{"compound": "interstitial oxygen at an asymmetric grain boundary in bcc molybdenum (Σ23, 40.5°, (5 1̄4 3)∥(5̄ 1̄3 6))", "system": "86 sites prescreened with a machine-learned potential, this one at rank 2 from the most stable, 0.66 solute atoms per square nanometre", "method": "RPBE", "remark": "not checked against measurements", "E_seg relative to the most stable site in bulk Mo (negative if bound) [eV]": -2.45}